Calculated properties

At the r2SCAN meta-GGA level, the (101) Hf4CoP surface (space group P4/mcc) (t_film = 8.1 Å) shows a surface energy of 2.00 J/m².
According to MEAM (force field), Pt3Cu2 (space group P-3m1) (remark: without LO-TO splitting) has a top optical phonon of 168 cm⁻¹.
According to AM05, N substituting for O (4-fold site) in In6WO12 (space group R-3) (8.33% N) has a calculated gap between filled and empty levels of 0.377 eV.
According to PET-OMAD-S (machine-learned potential), the (100) Rb2MgClBr3 surface (space group Immm) (t_film = 5.0 Å) has a surface energy of 0.15 J/m².
According to HSE06 hybrid DFT, the (10-10) surface of NiCu2Zn3 (space group P-3m1) (10.6 Å film) (remark: doubtful: it includes the strain energy of another functional's geometry) has a surface energy of 1.51 J/m².
At the RPA@r²SCAN level, LiCo2IO6 (space group R3) (remark: doubtful: it includes the strain energy of another functional's geometry) shows an energy of formation of -0.92 eV per atom.
According to PET-OMat-S (machine-learned potential), AlB4N4P (space group Cm) has a bulk modulus of 258 GPa.
At the HSE06 hybrid DFT level, the (001) surface of HfSn2SiO8 (space group Immm) (10.0 Å film) shows a calculated smallest direct gap of 3.186 eV.
According to HSE03, MoVS3Se (space group Pmm2) has a density of states within about 0.4 eV of the Fermi level of 0.391 states/eV per atom.
According to r2SCAN meta-GGA, the (100) TiNi3Al4 surface (space group I4/mmm) (t_film = 5.8 Å) has a net moment of 0.26 μB per atom.
At the SevenNet-0 (machine-learned potential) level, the (100) SrNbNO2 surface (space group I4cm) (t_film = 8.3 Å) shows a surface energy of 0.91 J/m².
According to MACE-MPA-0 (machine-learned potential), Ti12FeCo3 (space group C2/m) has a bulk modulus of 134 GPa.